Computed values

Q: What does DFT-r2SCAN give for a Ga atom (bonded to 4 O; 3.99 Å from the defect) at an O vacancy with one H 2.0 Å away (charge -1; as H on metal; the missing O was bonded to 3 Ga; the metals nearest to the vacant site are Ga at 1.2 Å, Ga at 1.5 Å, Ga at 2.9 Å, Ga at 3.3 Å and Ga at 3.5 Å) in amorphous gallium-zinc oxide (5:1 Ga:Zn) (remark: such values missed their lab check; a learned potential made the glass; metals trap two of the electrons; includes a lasting rearrangement of the glass)?
A: The ⁷¹Ga quadrupole coupling C_Q (eQV_zz/h) is 16.8 MHz and the electric field gradient asymmetry parameter is 0.15.